3C-carborundum (F-43m, No. 216), titanium atom occupying a carbon lattice site, relaxed off-site Ti, interstitial–vacancy-like configuration, defect charge +2, excluding scattering by free electrons and holes
functional: HSE06 (partly with r2SCAN force constants) + T-matrix and Boltzmann transport
remark: the same calculation in r2SCAN missed its lab check on dopants that give free carriers; the defect's scattering is probably a little low; may not be converged in the phonon mesh; rough, as it's largely extrapolated to long waves; from a small supercell, whose images affect the defect strongly
lattice thermal conductivity at room temperature for a defect concentration of 1 × 10²¹ cm⁻³: 77.0 W m-1 K-1

gas-phase dissociative electron attachment e⁻ + nPrOH → nPr⁻ + OH, parent molecule: 1-propanol
functional: ωB97M-V//ωB97X-D3(BJ)
remark: not checked against measurements
reaction threshold energy from thermochemistry at 0 K: 4.05 eV

gaseous Re(O)Me, name: methyloxorhenium
functional: B2GP-PLYP-D3(BJ)//ωB97X-D3(BJ)
remark: the singlet is spin-contaminated, so the true gap is probably about twice this
relative electronic energy of the singlet (triplet = 0): 0.33 eV

5-layer-thick WSe₂ film stacked AbA-BaB-AcA-BaB-AbA, stacking order: bottom → top, anions: uppercase
functional: optB86b-vdW
remark: not checked against measurements
site-averaged electrostatic potential difference φ_2 − φ_1 (layers indexed bottom to top): 8.2 mV
site-averaged electrostatic potential difference φ_3 − φ_2 (layers indexed bottom to top): -48.0 mV
site-averaged electrostatic potential difference φ_4 − φ_3 (layers indexed bottom to top): 48.0 mV
site-averaged electrostatic potential difference φ_5 − φ_4 (layers indexed bottom to top): -8.2 mV

hexagonal ZnO (P63mc) in which Hf substitutes for 2.08% of the Zn (dopant concentration 8.8×10²⁰ cm⁻³), neutral dopants on a regular lattice, r2SCAN cell of the dopant-free crystal, SOC off
functional: TASK on r2SCAN geometries
remark: the same calculation in HSE06 missed its lab check
ΔE_BM (pristine host, rigid-band model, equal electron density): 1.584 eV
optical mass m_opt of the unperturbed host bands filled to the same electron concentration: 0.506 m_0
unscreened plasmon energy of the undoped host at matched electron density in the rigid-band approximation (RBA): 2.19 eV

layered hexagonal phase of GaN with an yttrium cation fraction of 8.33%, constrained to stay flat, epitaxially strained to the (0001) plane of the wurtzite phase at +1% biaxial strain, single Ga₄₄Y₄N₄₈ SQS
functional: r2SCAN+rVV10
volume per cation: 23.00 Å³
ratio of the c to the a lattice parameter: 1.528
mean in-plane stress (tensile positive): -12.2 GPa

gaseous InH2F⁻, doublet, anion of: fluorodihydridoindium
functional: ωB97X-D3(BJ)
In–H interatomic distance (central atom to ligand): 1.789 Å
indium–fluorine distance: 2.062 Å
F–In–H interatomic angle: 104 degrees
H–In–H angle: 114 degrees

clean (110) facet of Mo, reaction MoCl5 → MoCl4* + Cl* at a full inhibitor layer of 1-octanethiol (bound by OctSH → C8H17S* + ½ H2; 5.9 per nm²), surface cell area 1.54 nm², p = 10 Pa
functional: transition-state theory on rev-vdW-DF2//r2SCAN+rVV10
remark: not checked against measurements; from a constrained structure, not a true saddle; the adsorbed precursor is ionized, so this holds only at about one per cell; the top may be a constrained point on the way into the layer; with estimated vibrations
lg(k/s⁻¹) for the reaction starting from the adsorbed state, 400 °C: -16.2

an extra Na atom in amorphous SiO2 with one OH group to six Si, charge +1, mean over cells
functional: r2SCAN
remark: the glass is a bond-switching model
Bader net charge q_B of Na at the top of the migration barrier: 0.92 e
M_tot at the migration TS: 0 Bohr magnetons
nearest-neighbour distance of Na at the migration saddle point: 2.27 Å
elastic strain energy of the glass network at the migration transition state: 0.50 eV

amorphous InGaZnO₄ (a-InGaZnO₄), O atom (bonded to 2 In and 1 Ga; 3.96 Å from the defect) at an O vacancy holding one H (charge -1; as H on metal; the missing O was bonded to 2 Ga and 1 Zn; nearest metals Ga at 1.9 Å, Zn at 2.1 Å, Ga at 2.7 Å, Ga at 3.1 Å and Zn at 3.4 Å)
functional: r2SCAN
remark: such values missed their lab check; a learned potential made the glass; it may ionize in a larger cell; metals trap two of the electrons, and in HSE06 such forms are almost never as stable as charge +1
C_Q(¹⁷O): 3.98 MHz
asymmetry parameter of the nuclear quadrupole interaction: 0.52

cubic iridium (Ir) (Fm-3m, No. 225), surface step with line direction [010] on the (100) plane, unreconstructed, monatomic step, from vicinal (401), terrace width 7.7 Å
functional: r2SCAN+rVV10 on rescaled PBEsol geometries
remark: this method missed its lab check
ledge formation energy per edge repeat unit: 505 meV
formation energy per unit length of step edge: 131.1 meV/Å

hexagonal strontium digallide (SrGa₂) (P6/mmm, No. 191), r2SCAN-optimized geometry
functional: r2SCAN+SOC + Boltzmann transport with a constant relaxation time
remark: the same calculation in r2SCAN missed its lab check on Hall coefficients for a constant mean free path; the mean Hall coefficient's sign depends on the scattering that is assumed; so anisotropic that a polycrystal's value can lie far from the mean
low-field Hall coefficient R_0 for H ∥ a at T = 295 K: -4.92 ×10⁻¹⁰ m³/C
weak-field ordinary Hall constant at 295 K for a c-axis field (positive if hole-like): 17.4 ×10⁻¹⁰ m³/C
direction-averaged ordinary low-field Hall coefficient R_H at 295 K (negative for electrons): 2.54 ×10⁻¹⁰ m³/C

SiH₄ on an a-HfO₂ slab with a surface density of 6.7 F per nm², molecularly adsorbed at 0.84 per nm²
functional: RPA+rSE@PBEsol//r2SCAN+rVV10
remark: not checked against measurements; one small patch, and a learned potential made the glass; the surface is metastable, as it has a lower form
adsorption energy (negative if bound): -0.49 eV

α-cristobalite SiO₂(101) with 4.9 Q³ silanols/nm², Hf atom (in C6H16HfN2; bonded to 2 N, and to 2 O of the surface) of the adsorbed product of the step O-H* + O-Hf(NEtMe)3* → (O)2Hf(NEtMe)2* + HNEtMe (earlier: Hf(NEtMe)4 binds at O-H and loses NEtMe as HNEtMe), adsorption density 0.61 nm⁻²
functional: r2SCAN on r2SCAN+rVV10 geometries
remark: the product may have lower forms
ground-state partial charge on Hf from Bader analysis: 2.46 e
Q_Bader of Hf (final state, incl. core-hole charge): 2.53 e
increase in the adsorbate's Bader electron population with the core hole (an overestimate of the charge transfer): 0.37

rutile TiO₂ with 2 Bi_Ti and 1 V_O per 16-f.u. cell, most stable ordering identified (Cm), optimized at zero stress, undistorted rutile axes labeled so that a ≤ b
functional: PBEsol
remark: not checked against measurements; the rutile cell can't hold a distortion that may lower it
cell length a: 4.635 Å
b-axis length: 4.635 Å
c lattice parameter: 3.026 Å
formula-unit volume: 32.50 Å³
maximum deviation of the cell angles from 90°: 0.4 degrees

AlN(0001) with 3/4 ML NH₂ and 1/4 ML NH₃ on the top-layer Al atoms, bis(cyclopentadienyl)dimethylhafnium adsorbed, 1.00 nm² periodic slab model
functional: HSE06-D3(BJ)//r2SCAN+rVV10
remark: not checked against measurements; the polar slab has an unscreened field
molecular adsorption energy, E(surface + molecule) − E(surface) − E(molecule): -0.74 eV